crystal & method & remark & E$_a$ for hopping along the fast-diffusion direction [eV] \\
\hline
one Ni adatom on strained Cu(111) (ε$_{xx}$ = ε$_{yy}$ = +1.5%) & DFT (PBEsol) & not checked against measurements & 0.056 \\